Computed values

Within DFT-r2SCAN, Sn4CuPd2 (R-3m) (+1.6% biaxial strain in the (10-10) plane) is found to have a lattice parameter along the a axis of 4.260 Å, a lattice constant c of 27.65 Å, a crystallographic density Dx of 8.465 g/cc, an average nearest-neighbour interatomic distance of 2.687 Å, a shortest bond length from Cu to its first coordination sphere of 2.629 Å and a longest Cu bond length in the first coordination shell of 2.788 Å.